r²SCAN predicts that LiTaNb2 in Cmmm has a calculated density of 8.52 g/cm3, an E_hull (compound itself excluded from the hull) of 171 meV/atom, a cohesive energy per atom of 5.43 eV/atom and a density of states at the Fermi energy of 0.77 per eV per atom.

r²SCAN gives TbNi2Ir3 in P6/mmm a bulk modulus B_0 of 230 GPa.

vdW-DF-cx predicts that BiInSeS2 in Pnma has an atomic volume of 24 Å3/atom.

optB86b-vdW predicts that SiTe in R3m has a magnetization M of 0.0 μ_B/atom.

r2SCAN with the coupling to phonons gives TiNb3C4 in Cmmm an electronic heat capacity coefficient γ_el (r2SCAN functional) of 11.27 mJ/(mol K²).

r²SCAN predicts that Mg6VO8 in Fm-3m has an atomic volume of 10 Å3/atom.

HSE predicts that AgCuHgSnS4 in I-4 (temperature: 300) has a κ_ph at 300 K along the most thermally conductive direction, from the BTE at the HSE06 level of 1.53 W/mK, an average lattice thermal conductivity without isotope scattering at 300 K from the Boltzmann transport equation using HSE06 of 1.45 W/mK, a relative weight of the four-phonon channel in the scattering of phonons that carry heat, from HSE06-based Boltzmann transport at 300 K of 28.2 %, a phonon mean free path at 50% cumulative lattice thermal conductivity at 300 K (BTE, HSE06) of 55.5 nm, a κ_L along a at 300 K (HSE06, BTE) of 1.53 W/mK and a κ_L along b at 300 K (BTE, HSE06) of 1.53 W/mK.

r²SCAN gives the LiPt7(110) surface in Fm-3m a work function φ of 5.0 eV.

phonons alone in r2SCAN, at 300 K gives Tb5Te6 in C2/m a r2SCAN electron mean free path at 300 K of 6.1 nm.

r2SCAN+U gives CuV4O11 in Cm a theoretical min. direct gap of 1.81 eV.

r2SCAN+rVV10 predicts that TaCo3Ga2 in P-3m1 has a magnetization M of 0.3 μ_B/atom.

DD-r2SCANH with spin-orbit coupling gives Ruddlesden-Popper Ba2SnO4 a theoretical energy gap of 5.6 eV.

r²SCAN gives Y2FeC2 in C2/m (spin-unpolarized) a calculated density of 5.51 g/cm3, a cohesive energy per atom of 5.89 eV/atom and a density of states at the Fermi energy of 0.94 per eV per atom.

r²SCAN gives Mn3Ga4 in C2/m a calculated density of 6.78 g/cm3, an E_hull (compound itself excluded from the hull) of 65 meV/atom, a cohesive energy per atom of 3.15 eV/atom and a density of states at the Fermi energy of 0.41 per eV per atom.

r²SCAN gives the DyFe2Si2(116) surface in I4/mmm a surface energy γ of 1.8 J m-2.

r²SCAN gives CdGaSbTe in R3m an elastic shear modulus of 23 GPa and a modulus of elasticity in tension of 58 GPa.

r²SCAN gives Pt5Se4 in I4/m a transport spin polarization (negative if minority spins dominate) of 0.00 %, a ħω_p (minimum over directions) of 2.12 eV, a maximum plasma frequency over all directions of 4.98 eV, a resistivity–mean free path product of 18.8 10⁻¹⁶ Ω m², a ρλ along the best axis of 9.1 10⁻¹⁶ Ω m² and a ρλ along the worst axis of 39.7 10⁻¹⁶ Ω m².

r²SCAN predicts that K2C2O4 in Pbam has a bulk modulus B_0 of 37 GPa.

GGA-PBEsol gives La3Pt4 in R-3 an electrical resistivity at 300 K of 71 uOhm cm.

HSE predicts that Ba3Sr4O7 in R-3m (temperature: 300) has a component of the lattice thermal conductivity tensor along c at 300 K (DFT-HSE06, BTE) of 3.17 W/mK.

r2SCAN+rVV10 gives the Rb2Te2(21-30) surface in P-62m (remark: may be polar) a surface energy γ of 0.3 J m-2.

GGA-PBEsol gives the YGe2(010) surface in Cmmm a surface energy γ of 0.8 J m-2.

r2SCAN, from the optical spectrum gives Ca2ScO3 in P-3m1 an ω_p,intra of 3.69 eV.

ensemble Monte Carlo (on r2SCAN's valleys corrected by HSE06) gives chalcopyrite CuGaS2 in I-42d an electron ⟨v⟩ over the first 50 nm travelled at F = 100 kV/cm of 2.65 10⁷ cm/s and an electron drift velocity at 100 kV/cm of 0.99 10⁷ cm/s.